Calculated properties

At the r2SCAN+rVV10 level, tetragonal Ba4Fe2S4I5 (I4/m) shows a vib. free energy (50 K) of 23 meV per atom, a vib. free energy (100 K) of 16 meV per atom, a vib. free energy (200 K) of -12 meV per atom, a vib. free energy (298 K) of -51 meV per atom, a vib. free energy (600 K) of -214 meV per atom and a vib. free energy (1000 K) of -491 meV per atom.
At the r2SCAN+rVV10 level, tetragonal Al2TeSe4 (I4/m) shows a vib. free energy (50 K) of 33 meV per atom, a vib. free energy (100 K) of 29 meV per atom, a vib. free energy (200 K) of 8 meV per atom, a vib. free energy (298 K) of -22 meV per atom, a vib. free energy (600 K) of -159 meV per atom and a vib. free energy (1000 K) of -398 meV per atom.
According to r2SCAN+U+rVV10, orthorhombic molybdenum pentoxide (Pmmn) has a vib. free energy (50 K) of 74 meV per atom, a vib. free energy (100 K) of 73 meV per atom, a vib. free energy (200 K) of 65 meV per atom, a vib. free energy (298 K) of 49 meV per atom, a vib. free energy (600 K) of -32 meV per atom and a vib. free energy (1000 K) of -194 meV per atom.
According to r2SCAN, tetragonal Ca3BN3 (P4/mmm) has a vib. free energy (50 K) of 74 meV per atom, a vib. free energy (100 K) of 73 meV per atom, a vib. free energy (200 K) of 65 meV per atom, a vib. free energy (298 K) of 48 meV per atom, a vib. free energy (600 K) of -37 meV per atom and a vib. free energy (1000 K) of -204 meV per atom.
At the r2SCAN level, monoclinic SrMo2O4(AsO4)2 (P21/c) shows a vib. free energy (50 K) of 75 meV per atom, a vib. free energy (100 K) of 73 meV per atom, a vib. free energy (200 K) of 63 meV per atom, a vib. free energy (298 K) of 46 meV per atom, a vib. free energy (600 K) of -40 meV per atom and a vib. free energy (1000 K) of -208 meV per atom.
According to r2SCAN+rVV10, olivine-type Ca2SnS4 has a vib. free energy (50 K) of 37 meV per atom, a vib. free energy (100 K) of 33 meV per atom, a vib. free energy (200 K) of 17 meV per atom, a vib. free energy (298 K) of -10 meV per atom, a vib. free energy (600 K) of -135 meV per atom and a vib. free energy (1000 K) of -359 meV per atom.
At the r2SCAN level, orthorhombic Ba4Ru3O10 (Cmce) shows a vib. free energy (50 K) of 54 meV per atom, a vib. free energy (100 K) of 51 meV per atom, a vib. free energy (200 K) of 38 meV per atom, a vib. free energy (298 K) of 16 meV per atom, a vib. free energy (600 K) of -88 meV per atom and a vib. free energy (1000 K) of -283 meV per atom.
According to r2SCAN+rVV10, tetragonal KLiTe (P4/nmm) has a vib. free energy (50 K) of 28 meV per atom, a vib. free energy (100 K) of 23 meV per atom, a vib. free energy (200 K) of 0.0 meV per atom, a vib. free energy (298 K) of -34 meV per atom, a vib. free energy (600 K) of -180 meV per atom and a vib. free energy (1000 K) of -433 meV per atom.
At the r2SCAN level, Pd5TlAs (P4/mmm) shows a vib. free energy (50 K) of 24 meV per atom, a vib. free energy (100 K) of 18 meV per atom, a vib. free energy (200 K) of -5 meV per atom, a vib. free energy (298 K) of -41 meV per atom, a vib. free energy (600 K) of -193 meV per atom and a vib. free energy (1000 K) of -454 meV per atom.
According to r2SCAN+rVV10, tetragonal Ba2ZrSe2S2 (I4/mmm) has a vib. free energy (50 K) of 25 meV per atom, a vib. free energy (100 K) of 19 meV per atom, a vib. free energy (200 K) of -7 meV per atom, a vib. free energy (298 K) of -44 meV per atom, a vib. free energy (600 K) of -200 meV per atom and a vib. free energy (1000 K) of -466 meV per atom.
According to r2SCAN, rhombohedral CaIr(BO3)2 (R-3) has a vib. free energy (50 K) of 98 meV per atom, a vib. free energy (100 K) of 97 meV per atom, a vib. free energy (200 K) of 90 meV per atom, a vib. free energy (298 K) of 78 meV per atom, a vib. free energy (600 K) of 10 meV per atom and a vib. free energy (1000 K) of -131 meV per atom.
At the r2SCAN+U level, NbV2O6 (P1) shows a vib. free energy (50 K) of 74 meV per atom, a vib. free energy (100 K) of 73 meV per atom, a vib. free energy (200 K) of 66 meV per atom, a vib. free energy (298 K) of 53 meV per atom, a vib. free energy (600 K) of -23 meV per atom and a vib. free energy (1000 K) of -178 meV per atom.
At the r2SCAN level, orthorhombic cesium octahydrotriborate (Cmcm) shows a vib. free energy (50 K) of 193 meV per atom, a vib. free energy (100 K) of 191 meV per atom, a vib. free energy (200 K) of 183 meV per atom, a vib. free energy (298 K) of 171 meV per atom, a vib. free energy (600 K) of 114 meV per atom and a vib. free energy (1000 K) of 0.0 meV per atom.
At the r2SCAN+rVV10 level, C8H4K2O4 (P21/c) shows a vib. free energy (50 K) of 164 meV per atom, a vib. free energy (100 K) of 162 meV per atom, a vib. free energy (200 K) of 155 meV per atom, a vib. free energy (298 K) of 142 meV per atom, a vib. free energy (600 K) of 81 meV per atom and a vib. free energy (1000 K) of -41 meV per atom.
At the r2SCAN+U level, cubic Ca3Mo2Si3O12 (Ia-3d) shows a vib. free energy (50 K) of 81 meV per atom, a vib. free energy (100 K) of 81 meV per atom, a vib. free energy (200 K) of 74 meV per atom, a vib. free energy (298 K) of 61 meV per atom, a vib. free energy (600 K) of -11 meV per atom and a vib. free energy (1000 K) of -160 meV per atom.
At the r2SCAN level, hexagonal YGa2 (P6/mmm) shows a vib. free energy (50 K) of 27 meV per atom, a vib. free energy (100 K) of 22 meV per atom, a vib. free energy (200 K) of 0.0 meV per atom, a vib. free energy (298 K) of -33 meV per atom, a vib. free energy (600 K) of -177 meV per atom and a vib. free energy (1000 K) of -428 meV per atom.